Relaxed structures from a DFT study of a Ga vacancy near the interface of SiO2 on GaN(1-100)

They can include metastable forms and reference structures, such as a clean host or a free molecule. Learned potentials proposed many of the starting structures, and made any amorphous part.

A periodic cell (Ga79H4N80O70Si35, charge +3), relaxed in r2SCAN:
268
Lattice="12.7344 0 0 0 10.3688 0 -0.7418 0.9081 25.2844" pbc="T T T"
N 10.904 4.695 0.414
Ga 10.919 2.732 0.622
N 4.578 4.85 0.642
Ga 10.942 7.948 0.626
Ga 1.413 8.061 0.588
N 1.467 10.045 0.62
Ga 1.408 2.792 0.722
N 7.712 4.597 0.711
N 1.419 4.744 0.656
Ga 7.742 8.033 0.675
N 10.864 9.893 0.66
Ga 4.608 2.9 0.808
Ga 4.561 8.073 0.786
N 4.635 10.025 0.831
N 7.721 9.998 0.923
Ga 7.765 2.704 1.022
Ga 12.505 5.444 1.361
Ga 12.524 0.245 1.492
Ga 9.323 5.372 1.459
Ga 6.175 5.44 1.635
Ga 2.983 5.497 1.581
N 9.356 7.31 1.634
N 12.555 7.381 1.592
Ga 9.371 0.219 1.73
Ga 2.999 0.289 1.685
N 2.995 2.24 1.7
N 12.499 2.195 1.659
N 2.929 7.434 1.675
N 6.173 7.382 1.684
Ga 6.157 0.273 1.835
N 9.466 2.164 1.839
N 6.122 2.211 1.859
N 12.533 4.778 3.336
N 2.969 4.825 3.442
N 9.343 4.767 3.43
Ga 9.325 8.008 3.444
Ga 12.566 8.049 3.401
N 12.517 10.001 3.399
Ga 12.513 2.825 3.489
Ga 2.979 2.869 3.502
N 6.164 4.817 3.502
Ga 2.959 8.043 3.488
Ga 6.153 8.015 3.507
N 9.368 9.95 3.55
N 2.97 9.995 3.507
Ga 9.401 2.822 3.632
Ga 6.146 2.868 3.616
N 6.154 9.959 3.62
Ga 10.953 5.549 3.948
Ga 1.368 5.467 4.321
Ga 7.767 0.238 4.449
Ga 10.967 0.192 4.444
Ga 1.364 0.26 4.366
N 1.36 2.215 4.386
Ga 4.552 5.462 4.386
Ga 7.763 5.457 4.378
N 1.358 7.404 4.415
N 4.545 7.402 4.429
N 7.769 7.388 4.425
N 10.963 7.366 4.38
Ga 4.544 0.26 4.457
N 4.538 2.213 4.469
N 7.779 2.196 4.458
N 10.954 2.193 4.785
Ga 1.285 2.832 6.19
Ga 7.845 2.825 6.249
N 1.337 4.787 6.178
N 4.556 4.793 6.229
N 7.779 4.778 6.224
Ga 10.96 7.939 6.234
Ga 1.396 8.062 6.234
Ga 7.736 8.051 6.243
N 10.954 9.851 6.225
N 1.351 10.008 6.219
N 10.954 2.691 6.252
Ga 4.549 2.837 6.273
Ga 4.548 8.042 6.264
N 4.545 9.993 6.282
N 7.778 9.992 6.283
N 9.665 2.189 7.007
N 12.21 2.195 6.985
N 2.886 2.217 7.131
N 6.221 2.214 7.15
Ga 2.99 5.446 7.146
Ga 9.42 10.568 7.133
Ga 12.476 10.567 7.138
Ga 2.941 0.257 7.173
Ga 6.121 5.438 7.161
N -0.185 7.39 7.214
N 2.948 7.393 7.194
N 6.154 7.384 7.163
N 9.359 7.374 7.167
Ga 6.157 10.621 7.172
Ga 0.067 5.54 7.327
Ga 9.06 5.538 7.349
Ga 12.434 2.826 8.935
Ga 2.943 2.844 8.964
Ga 6.171 2.847 8.987
Ga 9.405 2.824 8.983
N -0.248 4.779 8.993
N 2.942 4.804 8.963
N 6.172 4.803 8.986
N 9.364 4.771 9.012
Ga 6.138 8.026 9.019
Ga 9.376 8.054 9.033
N -0.217 9.99 8.976
N 2.947 9.98 8.987
N 6.145 9.972 8.979
N 9.361 9.997 8.972
Ga 2.955 8.038 9.069
Ga -0.18 8.054 9.108
N 1.313 2.188 9.787
N 4.559 2.193 9.833
N 7.782 2.22 9.879
N 10.929 2.202 9.946
Ga 4.553 5.451 9.892
N 7.771 7.359 9.855
Ga 1.373 10.588 9.941
Ga 4.547 10.597 9.914
Ga 7.736 10.629 9.873
Ga 10.943 10.613 9.938
Ga 7.732 5.412 9.996
Ga 10.925 5.442 9.996
Ga 1.396 5.467 9.959
N 4.547 7.395 9.973
N 10.952 7.382 9.96
N 1.393 7.405 10.076
Ga 1.347 2.86 11.618
Ga 4.544 2.844 11.655
N 1.347 4.822 11.724
N 4.553 4.801 11.674
Ga 7.77 8.04 11.663
N 4.526 9.957 11.718
N 7.724 9.985 11.66
N 10.942 9.954 11.731
Ga 7.72 2.829 11.801
Ga 10.936 2.856 11.807
N 7.782 4.769 11.804
N 10.901 4.801 11.807
Ga 10.957 8.009 11.816
N 1.371 9.936 11.751
Ga 4.565 8.025 11.865
Ga 1.413 8.022 12.064
N 2.93 2.219 12.475
N -0.174 2.146 12.603
N 9.331 2.148 12.637
N 6.245 7.329 12.602
Ga 9.319 10.584 12.613
N 6.094 2.137 12.678
Ga 2.98 5.413 12.674
Ga 6.132 5.378 12.675
N 9.314 7.42 12.656
Ga 6.129 10.544 12.666
Ga -0.208 10.55 12.714
Ga 2.955 10.613 12.72
Ga -0.219 5.372 12.784
Ga 9.334 5.443 12.843
N -0.246 7.321 12.918
N 3.086 7.366 13.105
H 9.342 2.429 13.622
Si 2.886 2.842 14.143
O 2.877 4.428 14.151
O 5.986 4.389 14.177
O 6.086 9.53 14.175
O 9.145 9.772 14.196
H 2.879 10.258 14.19
Si 0.028 2.747 14.257
Si 5.764 2.815 14.313
O -0.19 4.33 14.26
Si 6.362 7.959 14.265
Si 9.207 8.178 14.28
O -0.222 9.609 14.272
Si 12.15 8.074 14.547
O 9.466 5.006 14.589
O 1.505 2.267 14.754
O 4.273 2.312 14.759
O 5.198 7.054 14.924
Si 3.623 7.475 14.924
O 7.818 7.585 14.891
O 10.6 7.749 14.945
O 11.634 1.908 15.04
O 6.682 2.108 15.394
O 3.695 8.914 15.693
O 0.169 7.371 15.769
O 2.842 6.43 15.86
Si 9.35 4.683 16.173
O 7.892 4.087 16.488
Si 11.363 2.268 16.601
O 10.39 3.527 16.6
Si 7.266 2.65 16.807
O 8.242 1.426 17.122
O 0.044 2.684 17.244
O 9.582 5.867 17.239
Si 3.891 9.165 17.312
O 10.77 1.006 17.406
Si 0.091 7.578 17.399
Si 2.778 6.403 17.504
O 0.391 9.158 17.581
O 2.784 10.292 17.666
O 6.271 2.898 18.034
O 1.236 6.575 17.954
O 3.622 7.704 17.975
O 5.287 9.627 18.014
Si 9.351 1.042 18.192
O 3.419 5.087 18.176
O 11.46 7.279 18.181
Si 1.424 9.986 18.496
Si 10.101 6.524 18.62
Si 0.421 2.498 18.808
O 9.041 9.991 18.814
O 0.798 0.961 19.087
O 1.621 3.472 19.129
O 8.926 7.484 19.162
O 9.384 2.21 19.317
Si 3.095 4 19.347
O 4.13 2.772 19.363
Si 5.718 2.537 19.501
Si 5.63 9.837 19.615
O 11.913 2.93 19.727
O 1.814 8.998 19.691
O 6.042 1.009 19.866
O 10.427 5.566 19.913
Si 8.548 8.879 19.857
O 6.936 8.969 20.067
Si 10.572 2.378 20.41
O 4.309 9.535 20.529
O 6.364 3.438 20.698
O 3.154 4.633 20.827
Si 2.907 8.762 20.834
O 3.264 7.207 20.911
O 10.883 0.905 20.972
O 8.156 5.334 21.171
O 5.476 5.852 21.239
O 9.417 9.077 21.237
Si 9.754 5.055 21.298
O 10.065 3.474 21.483
Si 6.673 4.79 21.514
Si 3.871 5.875 21.517
O 12.061 8.979 21.786
Si 10.71 9.898 21.79
O 2.075 9.153 22.164
O 10.349 5.749 22.689
Si 0.589 9.287 22.783
O 3.487 5.789 23.112
O 0.318 10.873 23.132
O 6.676 4.652 23.154
O 10.543 10.403 23.328
O 8.233 11.064 23.835
O 2.636 0.935 23.865
O 5.462 11.124 23.91
O 8.27 6.582 23.982
Si 9.881 6.452 24.062
Si 6.89 5.817 24.232
O 5.643 6.818 24.17
O 0.547 8.426 24.162
Si 9.772 1.041 24.279
Si 1.092 1.305 24.26
O 10.132 2.602 24.407
O 0.749 2.86 24.407
Si 4.043 6.628 24.352
O 10.457 7.899 24.38
Si 4.048 1.335 24.5
O 3.479 8.108 24.522
H 7.084 8.735 24.458
Si 6.897 1.209 24.559
O 4.116 2.928 24.56
O 7.057 2.775 24.737
H 0.736 5.952 24.961

A periodic cell (Ga79H4N80O70Si35, charge +3), relaxed in r2SCAN:
268
Lattice="12.7344 0 0 0 10.3688 0 -0.7418 0.9081 25.2844" pbc="T T T"
N 10.874 4.709 0.417
Ga 10.885 2.748 0.594
N 4.537 4.851 0.634
Ga 10.919 7.955 0.63
Ga 1.377 8.06 0.6
N 1.427 10.048 0.632
Ga 1.367 2.805 0.723
N 7.686 4.616 0.691
N 1.367 4.754 0.679
Ga 7.712 8.036 0.678
N 10.837 9.902 0.658
Ga 4.546 2.903 0.8
Ga 4.525 8.072 0.79
N 4.593 10.025 0.837
Ga 7.692 2.714 0.929
N 7.682 10.002 0.915
Ga 12.454 5.455 1.423
Ga 12.488 0.245 1.506
Ga 9.303 5.394 1.473
Ga 6.141 5.444 1.619
Ga 2.943 5.497 1.588
N 9.328 7.333 1.628
N 12.524 7.397 1.607
Ga 9.335 0.206 1.715
Ga 2.96 0.29 1.695
N 2.94 2.244 1.724
N 9.394 2.155 1.749
N 12.452 2.2 1.663
N 2.897 7.433 1.685
N 6.141 7.385 1.68
Ga 6.121 0.276 1.826
N 6.078 2.215 1.825
N 9.286 4.796 3.385
N 12.49 4.806 3.352
Ga 12.512 8.011 3.432
N 12.479 10.01 3.424
Ga 2.924 2.868 3.535
Ga 9.224 2.879 3.465
Ga 12.53 2.888 3.457
N 2.934 4.819 3.451
N 6.119 4.82 3.483
Ga 2.927 8.038 3.498
Ga 6.13 8.017 3.503
Ga 9.335 7.976 3.456
N 2.939 9.996 3.516
Ga 6.072 2.876 3.574
N 6.127 9.963 3.611
N 9.354 9.955 3.552
Ga 10.902 5.389 4.237
Ga 1.337 5.45 4.347
Ga 7.739 0.23 4.436
Ga 10.934 0.201 4.448
Ga 1.338 0.25 4.388
N 7.713 2.196 4.421
Ga 4.521 5.463 4.392
Ga 7.715 5.471 4.359
N 10.939 7.32 4.422
N 1.335 7.395 4.431
N 4.524 7.402 4.428
N 7.747 7.4 4.416
Ga 4.521 0.254 4.46
N 1.282 2.209 4.467
N 4.497 2.21 4.47
N 10.773 2.34 4.749
N 10.407 2.997 5.919
N 10.635 4.293 6.031
Ga 7.66 2.89 6.185
N 1.341 4.746 6.201
N 4.557 4.8 6.233
N 7.722 4.808 6.205
Ga 10.984 7.989 6.245
N 1.399 9.989 6.234
Ga 1.295 2.764 6.341
Ga 4.538 2.85 6.276
Ga 1.401 8.039 6.253
Ga 4.555 8.03 6.264
Ga 7.769 8.021 6.252
N 4.571 9.978 6.277
N 7.806 9.996 6.272
N 11.038 9.97 6.26
N 9.587 2.35 6.85
N 9.397 7.33 7.134
Ga 9.436 10.598 7.097
Ga -0.123 0.294 7.204
N 2.963 2.194 7.17
N 6.186 2.2 7.161
Ga 2.985 5.43 7.158
Ga 9.272 5.391 7.182
Ga 6.136 5.46 7.166
N -0.183 7.37 7.214
N 2.96 7.38 7.204
N 6.165 7.401 7.165
Ga 2.991 10.61 7.192
Ga 6.172 10.605 7.17
Ga 0.01 5.491 7.292
Ga -0.131 2.761 8.888
N 9.397 10.015 8.928
Ga 3.009 2.832 8.999
Ga 6.198 2.858 8.996
Ga 9.428 2.897 9.038
N -0.206 4.739 8.987
N 2.976 4.79 8.976
N 6.193 4.807 8.985
N 9.379 4.805 8.989
Ga 6.162 8.029 9.02
Ga 9.401 8.024 8.98
N -0.157 9.977 8.998
N 2.993 9.963 9.003
N 6.179 9.976 8.979
Ga -0.145 8.033 9.099
Ga 2.984 8.023 9.077
N 7.8 7.378 9.844
N 1.413 2.166 9.864
N 4.617 2.186 9.865
N 7.822 2.223 9.867
N 11.002 2.196 9.852
Ga 4.583 5.448 9.9
N 10.978 7.377 9.941
Ga 4.589 10.593 9.93
Ga 7.776 10.629 9.86
Ga 10.982 10.602 9.911
Ga 1.422 5.448 9.956
Ga 7.775 5.431 9.955
Ga 10.958 5.428 9.97
N 4.578 7.392 9.981
Ga 1.435 10.573 9.977
N 1.421 7.39 10.081
N 7.763 9.99 11.648
Ga 4.586 2.845 11.68
Ga 1.404 2.862 11.655
N 1.384 4.821 11.732
N 4.585 4.801 11.684
Ga 7.805 8.043 11.652
N 4.565 9.957 11.732
N 10.979 9.953 11.708
Ga 7.754 2.84 11.803
Ga 10.997 2.852 11.763
N 7.814 4.777 11.779
N 10.934 4.793 11.786
Ga 10.988 8.002 11.797
N 1.419 9.921 11.777
Ga 4.599 8.024 11.871
Ga 1.447 8.008 12.071
N 2.981 2.217 12.511
N -0.139 2.137 12.599
N 9.385 2.148 12.594
N 6.283 7.334 12.6
N 9.348 7.418 12.644
Ga 9.359 10.583 12.595
N 6.139 2.139 12.693
Ga 3.016 5.412 12.685
Ga 6.173 5.382 12.666
Ga -0.174 10.54 12.709
Ga 6.173 10.546 12.669
Ga 2.999 10.609 12.746
Ga -0.19 5.366 12.776
Ga 9.364 5.439 12.825
N -0.221 7.314 12.913
N 3.122 7.365 13.112
H 9.423 2.44 13.576
Si 2.922 2.848 14.169
O 2.9 4.434 14.166
O 6.026 4.399 14.173
O 6.129 9.533 14.178
O 9.186 9.771 14.178
H 2.925 10.261 14.217
Si 0.051 2.741 14.258
Si 5.802 2.826 14.324
O -0.179 4.322 14.252
Si 6.399 7.961 14.263
Si 9.241 8.176 14.268
O -0.205 9.602 14.267
Si 12.174 8.065 14.541
O 9.466 5.003 14.575
O 1.53 2.272 14.762
O 4.313 2.333 14.79
O 5.234 7.06 14.925
Si 3.659 7.477 14.928
O 7.855 7.587 14.887
O 10.626 7.739 14.941
O 11.66 1.894 15.037
O 6.72 2.119 15.402
O 3.729 8.916 15.698
O 0.193 7.364 15.765
O 2.874 6.437 15.864
Si 9.36 4.685 16.162
O 7.901 4.107 16.507
Si 11.37 2.263 16.593
O 10.386 3.511 16.571
Si 7.287 2.662 16.821
O 8.261 1.437 17.13
O 0.039 2.702 17.245
O 9.619 5.865 17.229
Si 3.909 9.172 17.317
O 10.786 1.003 17.406
Si 0.111 7.579 17.395
Si 2.801 6.41 17.507
O 0.408 9.16 17.568
O 2.797 10.297 17.66
O 6.289 2.899 18.048
O 1.257 6.579 17.953
O 3.639 7.713 17.984
O 5.298 9.64 18.024
Si 9.369 1.05 18.197
O 3.441 5.092 18.176
O 11.481 7.284 18.182
Si 1.435 9.993 18.486
Si 10.118 6.53 18.613
Si 0.428 2.506 18.805
O 9.046 10.004 18.823
O 0.804 0.967 19.072
O 1.635 3.476 19.11
O 8.936 7.493 19.14
O 9.407 2.225 19.314
Si 3.107 4.003 19.341
O 4.141 2.774 19.365
Si 5.727 2.539 19.512
Si 5.636 9.841 19.627
O 11.935 2.935 19.745
O 1.819 9.01 19.687
O 6.049 1.012 19.886
O 10.433 5.582 19.916
Si 8.552 8.879 19.851
O 6.941 8.966 20.068
Si 10.585 2.388 20.416
O 4.311 9.538 20.538
O 6.365 3.444 20.71
O 3.152 4.637 20.821
Si 2.902 8.772 20.837
O 3.253 7.216 20.916
O 10.879 0.911 20.978
O 8.154 5.345 21.158
O 5.468 5.861 21.232
O 9.417 9.072 21.233
Si 9.752 5.068 21.297
O 10.07 3.488 21.482
Si 6.672 4.806 21.511
Si 3.864 5.881 21.512
O 12.051 8.979 21.789
Si 10.702 9.9 21.79
O 2.062 9.166 22.162
O 10.329 5.759 22.697
Si 0.577 9.292 22.788
O 3.472 5.788 23.106
O 0.284 10.876 23.137
O 6.679 4.69 23.151
O 10.516 10.405 23.326
O 8.204 11.051 23.838
O 2.591 0.924 23.875
O 5.409 11.094 23.909
O 8.253 6.631 23.977
Si 9.863 6.472 24.067
Si 6.873 5.864 24.222
O 5.607 6.843 24.163
O 0.537 8.435 24.168
Si 9.742 1.041 24.274
Si 1.051 1.304 24.271
Si 4.008 6.635 24.348
O 10.099 2.604 24.392
O 0.712 2.862 24.416
O 10.453 7.913 24.385
Si 6.851 1.185 24.54
Si 4.005 1.323 24.502
O 3.438 8.111 24.524
H 7.043 8.75 24.459
O 4.06 2.918 24.558
O 6.975 2.758 24.666
H 0.67 5.974 24.987

A periodic cell (Ga79H4N80O70Si35, charge +4, net moment 1 μB), relaxed in r2SCAN:
268
Lattice="12.7344 0 0 0 10.3688 0 -0.7418 0.9081 25.2844" pbc="T T T"
N 10.893 4.698 0.405
Ga 10.911 2.73 0.561
Ga 1.412 2.798 0.619
N 1.4 4.747 0.636
N 4.569 4.841 0.602
Ga 10.934 7.933 0.616
Ga 1.395 8.037 0.57
N 10.857 9.886 0.628
N 1.471 10.024 0.573
Ga 4.596 2.888 0.744
N 7.709 4.606 0.687
Ga 7.739 8.015 0.659
Ga 4.551 8.064 0.785
N 4.625 10.014 0.813
Ga 7.738 2.701 0.915
N 7.701 9.983 0.888
Ga 12.528 0.23 1.444
Ga 12.479 5.424 1.421
N 12.532 2.182 1.531
Ga 9.34 5.361 1.506
N 2.987 2.228 1.646
Ga 6.168 5.432 1.611
Ga 2.967 5.486 1.551
N 9.338 7.305 1.6
N 12.554 7.368 1.561
Ga 9.351 0.203 1.689
Ga 2.985 0.273 1.654
N 9.411 2.15 1.721
N 2.919 7.422 1.667
N 6.161 7.371 1.677
Ga 6.152 0.256 1.809
N 6.112 2.198 1.807
Ga 12.528 2.843 3.344
N 12.512 4.783 3.323
N 12.541 9.95 3.343
Ga 2.994 2.867 3.423
N 2.968 4.814 3.426
N 9.337 4.775 3.403
Ga 9.354 7.95 3.422
Ga 12.525 7.987 3.379
Ga 6.119 2.867 3.542
Ga 9.369 2.851 3.503
N 6.148 4.807 3.49
Ga 2.94 8.029 3.477
Ga 6.154 8.002 3.498
N 9.338 9.908 3.501
N 2.965 9.989 3.495
N 6.145 9.955 3.61
N 10.974 2.08 4.193
Ga 1.339 0.226 4.334
N 1.355 2.191 4.347
Ga 7.777 5.45 4.342
Ga 1.335 5.459 4.282
N 10.957 7.338 4.333
Ga 10.966 10.511 4.331
Ga 4.535 0.249 4.435
Ga 7.778 0.201 4.422
N 7.782 2.172 4.442
Ga 10.948 5.372 4.35
Ga 4.542 5.458 4.38
N 1.353 7.395 4.416
N 4.536 7.398 4.428
N 7.759 7.378 4.421
N 4.532 2.214 4.462
Ga 1.621 2.969 6.009
Ga 7.494 2.962 6.09
N 10.94 9.804 6.148
N 1.367 4.812 6.191
N 7.744 4.806 6.239
N 10.934 4.854 6.182
Ga 10.947 7.851 6.184
Ga 1.349 8.008 6.243
Ga 4.537 8.034 6.249
Ga 7.761 7.994 6.249
N 1.328 10.012 6.226
Ga 4.541 2.862 6.262
N 4.549 4.807 6.251
N 4.532 9.991 6.282
N 7.772 9.988 6.284
Ga 9.405 5.373 7.134
Ga 12.46 5.38 7.128
Ga 9.429 10.412 7.124
Ga 12.428 10.428 7.125
N 2.915 2.201 7.161
N 6.162 2.195 7.187
Ga 2.95 5.475 7.151
Ga 6.144 5.467 7.165
N -0.189 7.362 7.232
N 2.944 7.416 7.212
N 6.137 7.404 7.174
N 9.34 7.356 7.184
Ga 2.924 10.602 7.156
Ga 6.151 10.593 7.154
N 10.277 1.891 7.558
N 11.518 1.905 7.556
Ga 2.922 2.87 8.979
Ga 6.166 2.867 9.009
N -0.246 4.796 9.02
N 2.932 4.814 8.984
N 6.159 4.808 9.004
N 9.351 4.78 9.023
Ga 6.14 8.018 9.008
Ga 9.363 7.991 9.002
N -0.26 9.967 9.019
N 2.931 9.99 9.012
N 6.142 9.973 8.992
N 9.355 9.975 9.019
Ga -0.209 7.989 9.07
Ga 2.934 8.033 9.063
Ga 9.404 2.878 9.2
Ga 12.381 2.89 9.156
N 1.311 2.186 9.851
N 4.542 2.196 9.865
N 7.747 2.209 9.949
Ga 1.35 5.468 9.927
Ga 4.543 5.452 9.878
N 7.75 7.364 9.883
Ga 1.325 10.588 9.904
Ga 4.557 10.608 9.867
Ga 7.732 10.619 9.89
Ga 7.758 5.414 9.951
Ga 10.915 5.429 10.009
N 4.536 7.403 9.983
N 10.936 7.373 10.001
Ga 10.915 10.602 10.012
N 1.383 7.414 10.106
N 10.903 2.199 10.189
Ga 1.316 2.897 11.66
Ga 4.568 2.872 11.664
N 1.34 4.841 11.744
N 4.546 4.812 11.684
Ga 7.772 8.028 11.666
N 7.699 9.978 11.702
Ga 7.716 2.837 11.846
N 7.781 4.775 11.814
Ga 4.566 7.988 11.837
Ga 10.938 7.993 11.836
N 1.354 9.933 11.804
N 4.532 9.947 11.753
N 10.929 9.943 11.814
N 10.899 4.814 11.869
Ga 10.911 2.876 11.98
Ga 1.369 7.986 12.036
Ga 2.944 10.725 12.362
N 2.934 2.232 12.527
N 6.233 7.327 12.629
N 6.077 2.132 12.717
N -0.151 2.152 12.689
Ga 2.966 5.387 12.665
Ga 6.142 5.356 12.667
N 9.292 7.431 12.695
Ga 6.145 10.552 12.696
Ga 9.299 10.592 12.661
N 9.289 2.152 12.76
Ga -0.23 5.378 12.832
Ga -0.243 10.571 12.782
Ga 9.327 5.454 12.863
N -0.253 7.331 12.962
N 3.087 7.375 13.099
H 9.235 2.395 13.752
Si 2.905 2.85 14.212
O 2.93 4.434 14.184
O 5.944 4.388 14.191
O 5.91 9.486 14.239
O 9.016 9.783 14.233
Si 0.064 2.749 14.332
Si 5.763 2.811 14.346
O -0.109 4.337 14.315
Si 6.349 7.903 14.278
Si 9.181 8.194 14.304
O -0.136 9.619 14.324
O 9.524 5.078 14.617
Si 12.152 8.099 14.583
O 1.546 2.238 14.817
O 4.278 2.255 14.797
Si 3.598 7.435 14.835
O 7.789 7.592 14.929
O 5.163 7.045 14.974
O 10.59 7.841 14.966
O 11.655 1.91 15.088
H 4.657 9.461 15.063
O 6.683 2.096 15.415
O 3.822 9.062 15.553
O 2.726 6.573 15.832
O 0.125 7.39 15.827
Si 9.374 4.711 16.189
O 7.907 4.099 16.425
Si 11.376 2.292 16.646
O 10.401 3.545 16.617
Si 7.311 2.665 16.809
O 8.304 1.452 17.092
O 0.067 2.731 17.25
O 9.581 5.879 17.27
Si 3.892 9.27 17.346
O 10.81 1.025 17.456
Si 2.742 6.475 17.492
Si 0.041 7.64 17.451
O 2.699 10.319 17.503
O 0.31 9.23 17.611
O 3.669 7.766 17.835
O 6.338 2.928 18.041
O 1.238 6.69 18.003
O 5.262 9.757 18.017
O 3.402 5.152 18.106
Si 9.37 1.046 18.208
O 11.43 7.311 18.234
Si 1.394 10.05 18.468
Si 10.08 6.528 18.666
Si 0.436 2.57 18.822
O 9.025 9.979 18.77
O 0.867 1.042 19.092
O 1.619 3.572 19.125
O 4.137 2.817 19.243
O 8.887 7.478 19.18
O 9.377 2.208 19.334
Si 3.116 4.056 19.3
Si 5.721 2.599 19.492
O 1.899 9.054 19.601
O 11.906 2.961 19.716
Si 5.637 9.91 19.65
O 6.04 1.075 19.887
O 10.433 5.569 19.938
Si 8.54 8.893 19.851
O 6.923 9.01 20.042
Si 10.58 2.378 20.417
O 4.31 9.589 20.53
O 6.316 3.506 20.69
O 3.246 4.67 20.773
O 3.302 7.231 20.79
Si 2.918 8.781 20.808
O 10.92 0.891 20.92
O 8.175 5.326 21.173
O 5.523 5.94 21.224
O 9.407 9.107 21.214
Si 9.769 5.05 21.332
O 10.079 3.465 21.493
Si 6.68 4.838 21.525
Si 3.917 5.933 21.478
O 12.049 8.955 21.753
Si 10.717 9.901 21.771
O 2.047 9.104 22.11
O 10.364 5.738 22.708
Si 0.572 9.253 22.765
O 3.487 5.853 23.052
O 0.323 10.845 23.087
O 6.655 4.686 23.152
O 10.547 10.423 23.289
O 2.644 0.865 23.82
O 8.223 11.032 23.809
O 8.271 6.597 23.94
O 5.441 11.065 23.871
Si 9.879 6.459 24.076
O 0.548 8.397 24.136
Si 1.108 1.27 24.216
Si 6.89 5.857 24.229
O 5.632 6.846 24.151
Si 9.756 1.032 24.255
O 10.098 2.597 24.349
O 0.809 2.837 24.324
Si 4.035 6.647 24.33
O 10.447 7.917 24.35
H 7.047 8.735 24.438
Si 6.873 1.166 24.518
Si 4.04 1.292 24.468
O 4.089 2.889 24.51
O 3.46 8.12 24.509
O 6.979 2.741 24.647
H 0.692 6.006 24.956
